Calculated properties

* clean W(110), reaction HfCp(NMe2)3 → C11H22HfN3* + H* (by C-H scission; HfCp(NMe2)3 = (cyclopentadienyl)tris(dimethylamido)hafnium) at a full inhibitor layer of benzenethiol (bound by PhSH → C6H5S* + ½ H2; 2.0 per nm²), less one molecule per cell,, 1.48 nm² cell, gas at 10 Pa: transition-state theory on optB88-vdW//r2SCAN+rVV10 (remark: not checked against measurements; with estimated vibrations) activation energy for reaction out of the adsorbed state from the Arrhenius equation at 250 °C 0.46 eV, log10 of the forward rate constant from the adsorbed state (s⁻¹) at 250 °C 8.7, log10 of the backward rate constant (s⁻¹) at 250 °C 1.9, lg of the reactive collision probability at the surface at 250 °C 0.0